Calculated properties

## rhombohedral SrCa2V2O8 (space group R-3, No. 148)
r2SCAN meta-GGA results
elastic constant (C11): 141 GPa
elastic constant (C12): 75.6 GPa
elastic constant (C13): 65.5 GPa
elastic constant (C33): 200 GPa
elastic constant (C44): 52.2 GPa
elastic constant (C14): -11.6 GPa

## VRh6Pt (space group P4/mmm)
r2SCAN meta-GGA results
elastic constant (C11): 490 GPa
elastic constant (C12): 132 GPa
elastic constant (C13): 209 GPa
elastic constant (C33): 422 GPa
elastic constant (C44): 181 GPa
elastic constant (C66): 114 GPa

## orthorhombic Hf3NiIr2Ga2Al (space group Amm2, No. 38)
r2SCAN meta-GGA results
elastic constant (C44): 85.5 GPa
elastic constant (C55): 118 GPa
elastic constant (C66): 114 GPa

## monoclinic Zr8Co2N (space group C2/m, No. 12)
r2SCAN meta-GGA results
elastic constant (C46): -7.6 GPa

## Sr2AlSbSe5 (space group Cmc21)
r2SCAN+rVV10 results
elastic constant (C44): 18.9 GPa
elastic constant (C55): 34.7 GPa
elastic constant (C66): 26.5 GPa

## monoclinic Zr2NiSi (space group P21/m, No. 11)
r2SCAN meta-GGA results
elastic constant (C46): -4.5 GPa

## BaSn2S3 (space group P21/m)
r2SCAN+rVV10 results
elastic constant (C44): 30.2 GPa
elastic constant (C55): 20.7 GPa
elastic constant (C66): 24.8 GPa
elastic constant (C15): -3.2 GPa
elastic constant (C25): 0.5 GPa
elastic constant (C35): 0.4 GPa

## VRe2O9 (space group Cmc21)
r2SCAN+U+rVV10 results
elastic constant (C11): 109 GPa
elastic constant (C12): 29.4 GPa
elastic constant (C13): 22.2 GPa
elastic constant (C22): 52.5 GPa
elastic constant (C23): 16.9 GPa
elastic constant (C33): 55.3 GPa

## rhombohedral Cd2P2Se6 (space group R-3, No. 148)
r2SCAN+rVV10 results
elastic constant (C15): 2.7 GPa

## rhombohedral BaHf(BO3)2 (space group R-3c, No. 167)
r2SCAN meta-GGA results
elastic constant (C11): 243 GPa
elastic constant (C12): 78.2 GPa
elastic constant (C13): 70.3 GPa
elastic constant (C33): 91.2 GPa
elastic constant (C44): 17.9 GPa
elastic constant (C14): -7.4 GPa

## triclinic Y2(SeO3)3 (space group P-1, No. 2)
r2SCAN meta-GGA results
elastic constant (C11): 151 GPa
elastic constant (C12): 17.2 GPa
elastic constant (C13): 10.0 GPa
elastic constant (C22): 80.6 GPa
elastic constant (C23): 33.1 GPa
elastic constant (C33): 97.8 GPa

## HfTi2TaN4 (space group P2/m)
r2SCAN meta-GGA results
elastic constant (C44): 213 GPa
elastic constant (C55): 208 GPa
elastic constant (C66): 177 GPa
elastic constant (C15): -51.2 GPa
elastic constant (C25): 54.5 GPa
elastic constant (C35): 5.3 GPa

## Ca2Pd3PtGe4 (space group P-4m2)
r2SCAN meta-GGA results
elastic constant (C11): 138 GPa
elastic constant (C12): 60.7 GPa
elastic constant (C13): 101 GPa
elastic constant (C33): 145 GPa
elastic constant (C44): 34.6 GPa
elastic constant (C66): 13.7 GPa

## monoclinic Ga2Te5 (space group C2/m, No. 12)
r2SCAN+rVV10 results
elastic constant (C11): 26.5 GPa
elastic constant (C12): 10.5 GPa
elastic constant (C13): 11.3 GPa
elastic constant (C22): 72.6 GPa
elastic constant (C23): 17.8 GPa
elastic constant (C33): 33.3 GPa

## Cu5Ag (space group Pmmm)
r2SCAN meta-GGA results
elastic constant (C11): 235 GPa
elastic constant (C12): 132 GPa
elastic constant (C13): 90.4 GPa
elastic constant (C22): 166 GPa
elastic constant (C23): 141 GPa
elastic constant (C33): 194 GPa

## tetragonal Pd5Zn2In (space group I4/mmm, No. 139)
r2SCAN meta-GGA results
elastic constant (C11): 223 GPa
elastic constant (C12): 118 GPa
elastic constant (C13): 141 GPa
elastic constant (C33): 195 GPa
elastic constant (C44): 76.8 GPa
elastic constant (C66): 64.8 GPa